First-principles data

Within r²SCAN, K₂LiAsO₄ (No. 61) is found to have a theoretical bandgap of 4.33 eV.
The (201̄) face of MnPtO₄ (No. 10) was studied in r²SCAN (remark: may be polar), where its E_surf equals 1.52 J/m2.
KBa₃Ti₂Nb₂O₁₂ (No. 115) was studied in r²SCAN, where its net magnetic moment μ equals 0.00 Bohr magnetons per atom.
Within an index that was given by hand, YRu₂Ge₂ (No. 139) (gap: HSE06) (remark: with an index that was given by hand) is found to have a reticle-induced offset in best focus between two pitches of 5.2 nm, a film thickness required to reach an optical density of 3 at 193 nm of 43 nm, an image contrast of the mask's dense lines of 94.9 %, a 193 nm refractive index (RI) of the film of 2.22 and a thin-film extinction coefficient (k) at λ = 193 nm of 2.43.
Within r2SCAN+rVV10, CrO2 (Pbcn) is found to have a daylight transmittance at a film thickness of 10 nm of 69 %, a localised surface plasmon Q factor (−ε1/ε2) for 1550 nm light of 0.09, a reflectivity at 1550 nm of 54 % and a reflectance contrast between polarisations at 1550 nm of 14 points.
Within r²SCAN, Ag₂AuRhS₄ (No. 55) is found to have a net magnetic moment μ of 0.00 Bohr magnetons per atom.
NbTe₃ (No. 63) was studied in r2SCAN+rVV10, where its atomic volume equals 26.8 Å3/atom.
Within r²SCAN, NaCl-type americium(II) oxide is found to have a ρ of 13.43 g cm⁻³, a cohesive energy of 5.36 eV per atom and a DOS(EF) of 0.57 per eV per atom. In experiments on it, the density is 13.397 g/cm³ (fcc).
Within r2SCAN+rVV10, the (011̄1) face of LiLa₃Y₃Al₃Te₂Se₁₂ (No. 143) is found to have an E_surf of 0.71 J/m2.
Within r²SCAN, Cs₂TiMo₃O₁₂ (No. 1) is found to have a net magnetic moment μ of 0.00 Bohr magnetons per atom.
PdSi₆As₂ (No. 166) was studied in r²SCAN, where its atomic volume equals 20.2 Å3/atom.
Mn₂HF₃ (No. 12) was studied in r2SCAN+U, where its net magnetic moment μ equals 0.00 Bohr magnetons per atom.
LuAlTeO₆ (No. 149) (temperature: 300) was studied in r²SCAN, where its phonon thermal conductivity along the c axis at 300 K from r2SCAN Boltzmann transport calculations equals 11.45 W m-1 K-1.
Within r²SCAN, Tl₂TeO₆ (No. 150) is found to have a ρ of 8.68 g cm⁻³, an energy above the convex hull of competing phases of -49 meV/atom and a cohesive energy of 3.54 eV per atom.
anatase-type tin(IV) oxide (temperature: 300) was studied in r²SCAN, where its lattice thermal conductivity along the most conductive direction at 300 K (BTE, r2SCAN) equals 27.58 W m-1 K-1, its κL (avg., isotopically pure, 300 K, r2SCAN-BTE) equals 25.05 W m-1 K-1, its four-phonon contribution to the total scattering rate of heat-carrying phonons at 300 K (BTE, r2SCAN) equals 5.8 %, its phonon mean-free-path at a normalised accumulated thermal conductivity of 0.5 at 300 K (Peierls–Boltzmann equation, r²SCAN) equals 54.5 nm, its κph,a (300 K, r2SCAN BTE) equals 27.58 W m-1 K-1 and its r2SCAN lattice thermal conductivity κL in the b direction at 300 K from the phonon Boltzmann equation equals 27.58 W m-1 K-1. Measurements on SnO2 (rutile, P42/mnm) find a thermal conductivity of 55 W/(m K) (in the basal plane).
Within Boltzmann equation in r2SCAN, BeGeP2 (Pna21) is found to have a ratio of coherence conductivity κc to total lattice thermal conductivity κL at 300 K (BTE with the r2SCAN functional) of 0.19 %, a lattice thermal conductivity anisotropy ratio κ_max/κ_min at 300 K (BTE, r2SCAN) of 1.01, a κ_lat along the lowest-conductivity axis (T = 300 K, BTE, r²SCAN) of 52.32 W m-1 K-1, a mean relative phonon linewidth at 300 K (BTE, r2SCAN) of 0.23 % and an avg. lattice thermal conductivity (LTC) at 300 K with the r2SCAN meta-GGA of 52.6 W m-1 K-1.
Within r²SCAN, Ba₂ScGaO₅ (No. 74) is found to have an E_f of -3.03 eV per atom.
Within r²SCAN, Li₅Ta₃O₁₀ (No. 2) is found to have a shear modulus of elasticity of 48 GPa and a modulus of elasticity in tension of 123 GPa.
Pd₆PH₂ (No. 123) was studied in r²SCAN, where its compression modulus equals 177 GPa.
Within HSE, famatinite In₀.₂₅Ga₀.₇₅As is found to have a theoretical direct band gap of 1.08 eV. Measurements on In0.25Ga0.75As (alloy, F-43m) find a band gap of 1.18 eV (film, strained on GaAs, optical measurement).
La₃In₂Ga₃O₁₂ (No. 230) was studied in HSE, where its E_f equals -2.55 eV per atom.
Within r²SCAN, Pt₅Te₄ (No. 14) is found to have a net magnetic moment μ of 0.00 Bohr magnetons per atom.
Within rev-vdW-DF2, SrZnOSe (P63mc) is found to have an atomic volume of 20.7 Å3/atom.
CaAs2O6 (P-31m) was studied in r²SCAN, where its compression modulus equals 133 GPa.